Compound, System, Method, Remark, log10 kf(200 °C) in s⁻¹, log10 kf(300 °C) in s⁻¹, log10 kf(400 °C) in s⁻¹, Base-10 logarithm of the per-site reverse rate constant in s⁻¹ at 300 °C and unit coverages
the reaction CI* → C* + I* on Ru(0001), -, harmonic transition-state theory on r2SCAN+rVV10//rev-vdW-DF2, the same calculation in rev-vdW-DF2 missed its lab check on barriers; no saddle was found on the path, 13.0, 13.1, 13.1, -5.6
surface reaction NH3_ads → NH2_ads + H_ads on Mo(110) with 7.1 × 10¹⁴ cm⁻² of preadsorbed CO, 1.12 nm² cell, harmonic transition-state theory on optB88-vdW//rev-vdW-DF2, "the same calculation in rev-vdW-DF2 missed its lab check on clean surfaces' barriers; the layer rearranges into a higher form than its reference, and a lower one may exist", 1.8, 3.6, 5.0, -0.1